DFT results

compound & space group & system & theory & total magnetic moment per atom [μB per atom] \\
\hline
InAl$_2$Co$_4$Mn & Pmmm, No. 47 & - & GGA-PBEsol & 0.57 \\
BaCrNiAs2 & I-4m2 & at 4 GPa & optPBE-vdW & 0.39 \\